RPBE run on Al diffusion along the (10-12)[1-210] symmetric tilt grain boundary in hcp Ru (remark: the same calculation in r2SCAN missed its lab check; may depend on the cell's width) finished: activation energy in the easiest direction minus the bulk value = -1.09 eV, segregation-corrected activation energy difference, Qgb + E_seg − Q_bulk (easiest direction) = -1.62 eV
PBEsol run on diffusion of Al along the Σ9 (114)[1-10] symmetric tilt grain boundary of fcc Cu (remark: the same calculation in r2SCAN missed its lab check; may depend on the cell's width) finished: activation energy in the easiest direction minus the bulk value = -0.37 eV, segregation-corrected activation energy difference, Qgb + E_seg − Q_bulk (easiest direction) = -0.48 eV